Crystal & Space group & Case & Functional & Remark & Result & expt. \\
\hline
Mg2YAs2 & P-3m1 & - & BLYP & - & DOS within ~0.2 eV of E$_F$ 0.400 states/eV per atom & - \\
Pd$_3$CuSn$_2$ & P4/mmm, No. 123 & - & HSE12s & - & volume 16.6 Å3/atom & - \\
Sr$_5$CaGe$_2$O$_2$ & I4/mmm, No. 139 & - & r2SCAN & - & enthalpy of formation -1.60 eV per atom & - \\
AgAlTe2 & P42/m & - & r2SCAN & - & electron effective mass 1.17 m₀ & - \\
Ba$_4$Y$_3$LuO$_{10}$ & Cm, No. 8 & - & PBEsol & - & min. optical phonon freq. at Γ (imag. as negative) 62.84 cm-1; ε$_∞$ (isotropic average) 4.080; zero-frequency electronic refractive index (directional average) 2.020 & - \\
V$_2$W & C2/m, No. 12 & - & HSE12s & - & calculated band-gap energy 0.00 eV & - \\
SrAg$_2$Te$_2$ & P-3m1, No. 164 & - & HISS+SOC & - & min. optical phonon freq. at Γ (imag. as negative) 38.29 cm-1 & - \\
Cd3PFI2 & Pm & - & PBEsol & without LO-TO splitting & highest optical phonon frequency at Γ 342 cm-1 & - \\
GaAl2BSb4 & Amm2 & - & HSE06 & - & calculated band-gap energy 0.34 eV & - \\
In5SnSb3Te & P1 & - & PBEsol & - & volume 35.1 Å3/atom & - \\
Sr2AuP & R3m & - & PBEsol & - & calculated smallest direct gap 0.452 eV & - \\
Hf2TiRh3 & P4/mmm & - & r2SCAN+SOC & - & enthalpy of formation -0.84 eV per atom & - \\
Heusler ZrPd$_2$In & - & - & LDA & - & volume 16.9 Å3/atom & - \\
rhombohedral KNbO$_3$ & R3m, No. 160 & +1.5% uniaxial strain along [1-100] & PBEsol & - & min. optical phonon freq. at Γ (imag. as negative) 145.4 cm-1; mean phonon thermal conductivity κ$_{ph}$ at a temperature of 300 K 7.694 W m-1 K-1; lattice contribution to the thermal conductivity normal to the c axis at 300 K 7.825 W m-1 K-1; lattice contribution to the c-axis thermal conductivity at 300 K 7.431 W m-1 K-1; isotopically pure lattice thermal conductivity κ$_{pure}$ at 300 K, averaged over x, y and z 7.734 W m-1 K-1 & unstrained KNbO3 (orthorhombic, Amm2): thermal conductivity 4 W/(m K) \\
Ge3Si7 & R3m & +1.5% biaxial strain in the (0001) plane & rSCAN & - & calculated band-gap energy 0.65 eV & Si0.70Ge0.30 (alloy, amorphous): optical gap 1.5 eV (film, hydrogenated (a-Si1-xGex:H)) \\
NaSiH & P2$_1$/m, No. 11 & - & OFR2 & - & enthalpy of formation -0.09 eV per atom & - \\
CaMnRhP$_2$ & I-4m2, No. 119 & - & r2SCAN+rVV10 & - & DOS within ~0.4 eV of E$_F$ 0.446 states/eV per atom & - \\
NbVMo$_2$ & Fm-3m, No. 225 & - & HSE06 & - & B$_0$ 242 GPa & - \\
SnPt$_2$Se$_6$ & P-3m1, No. 164 & +1% biaxial strain in the (0001) plane & OFR2 & - & DOS within ~0.2 eV of E$_F$ 0.117 states/eV per atom & - \\
Cs$_4$K$_2$Rb$_2$Se$_3$S & Fmm2, No. 42 & - & HISS & - & shear modulus (VRH average) 5.52 GPa; Hill-averaged Young's modulus 14.78 GPa; max. Γ phonon freq. (computed cell) 150.8 cm-1; ΔE$_{mix}$ vs. P-4m2 Cs$_2$KRbS$_2$ and P-4m2 Cs$_2$KRbSe$_2$ 1.768 meV atom⁻¹; Poisson's ratio ν$_H$ in the Hill approximation 0.339; longitudinal sound velocity v$_l$ (polycrystalline) 2.630 km s⁻¹ & - \\
LuHgOS & Cmme, No. 67 & - & TASK & - & calculated band-gap energy 0.00 eV & - \\
Mg3Y2Mn & P4/mmm & - & PBEsol & - & B$_0$ 46 GPa & - \\
HfGaAl & Imma & - & HISS & - & volume 16.7 Å3/atom & - \\
BaBi$_2$ZrO$_6$ & R-3, No. 148 & at 3 GPa & PBEsol & without LO-TO splitting & highest optical phonon frequency at Γ 649 cm-1 & - \\